Simulation summary

Formula  Case  Functional  Mean distance from N to 4 Zn neighbours (for the defect's N) [Å]
wurtzite zinc monoxide  N replacing O neighboring an O monovacancy, q = +1, point group Cs  RPBE at r²SCAN's lattice  1.907